DFT results

barium niobium fluoride (BaNb2F12) [#1] by r2SCAN meta-GGA -> electron effective mass m* along a direction tilted 14° from the reciprocal axis b* 37 m₀
ZrTeSe2 [#11] by r2SCAN+rVV10 -> formation enthalpy -1.13 eV atom⁻¹